{"compound": "BN", "space_group": "F-43m, cubic", "system": "N-site vacancy adjacent to Si on the B site (VN–SiB), spin-1/2 center with charge +1, near-Cs symmetry", "method": "PBEsol on HSE06 geometries", "combined contribution of all boron atoms to the net spin magnetisation [electrons]": 0.62, "combined contribution of all nitrogen atoms to the net spin magnetisation [electrons]": 0.21, "combined contribution of all silicon atoms to the net spin magnetisation [electrons]": 0.17}
{"compound": "C", "space_group": "Fd-3m, cubic", "system": "substitutional B adjacent to substitutional B (BC–BC), spin-1/2 defect with charge -1 in a roughly D3d configuration", "method": "r²SCAN on HSE06 geometries", "combined contribution of all boron atoms to the net spin magnetisation [electrons]": 0.60, "combined contribution of all carbon atoms to the net spin magnetisation [electrons]": 0.40}
{"compound": "4H-SiC", "system": "Cl on the C site adjacent to B on the C site (ClC–BC), 4H, charge -1, S=1/2, h-site and k-site C, nearly C1-symmetric", "method": "HSE06 hybrid DFT", "combined contribution of all boron atoms to the net spin magnetisation [electrons]": 0.00, "combined contribution of all carbon atoms to the net spin magnetisation [electrons]": 0.30, "combined contribution of all chlorine atoms to the net spin magnetisation [electrons]": 0.02, "combined contribution of all silicon atoms to the net spin magnetisation [electrons]": 0.68}